DFT results

An F atom (bonded to Si of the surface) of reacted F2 (split into CH3F (with CH3 from the slab, with no bond to the surface) and F (on Si)) on Si(111) with a full monolayer of CH₃ in on-top sites (0.87 nm⁻² coverage) was studied in r2SCAN+rVV10 (remark: other products may be lower), where its bond length F-Si (to the surface) equals 1.64 Å and its height above the adsorbate-free surface's top heavy atom equals -0.4 Å.